DFT results

Na2O (P63/mmc), at 0.5 GPa / PBE0+D4 / calculated band-gap energy: 3.65 eV